{"compound": "Ba7Al4Sb9", "space_group": "Pmmn", "method": "r2SCAN+rVV10", "band centre from the Fermi level (filled shells, Sb 5p) [eV]": -2.02}
{"compound": "tetragonal K2Li2TeSe", "space_group": "P4mm, tetragonal", "method": "r2SCAN+rVV10", "electron mass (in the ab plane) [m_e]": 0.33, "electron mass (along c) [m_e]": 0.26}
{"compound": "monoclinic C6H10Cl6O2", "space_group": "P21/c, monoclinic", "method": "r2SCAN+rVV10 shifted to the HSE06 gap", "refractive index at long wavelengths": 1.63, "electronic permittivity": 2.66, "refractive index at 589 nm": 1.65, "birefringence at long wavelengths": 0.097, "birefringence at 589 nm": 0.102, "Abbe number": 59}
{"compound": "orthorhombic Tl2CuCl2F2", "space_group": "Cmce, orthorhombic", "method": "r2SCAN+U+rVV10", "energy above hull [meV/atom]": 5, "density [g/cm³]": 6.53, "formation energy with spin-orbit coupling [eV/atom]": -1.416}